Computed values

1. Ba2MgZn4Ge3 (P-4m2): r²SCAN avg. Bader charge (Ba) 1.20 e, avg. Bader charge (Mg) 1.36 e, avg. Bader charge (Zn) -0.25 e, avg. Bader charge (Ge) -0.92 e
2. tetragonal H5 Rh1 Sr2 (I4mm): r²SCAN avg. Bader charge (Sr) 1.47 e, avg. Bader charge (Rh) -0.52 e, avg. Bader charge (H) -0.49 e
3. monoclinic Ni4 P4 Ti2 Zr1 (Pm): r²SCAN avg. Bader charge (Zr) 1.69 e, avg. Bader charge (Ti) 1.48 e, avg. Bader charge (Ni) -0.11 e, avg. Bader charge (P) -1.05 e
4. ZrTiRh4Zn2 (P4/mmm): r²SCAN avg. Bader charge (Zr) 1.71 e, avg. Bader charge (Ti) 1.55 e, avg. Bader charge (Rh) -0.94 e, avg. Bader charge (Zn) 0.25 e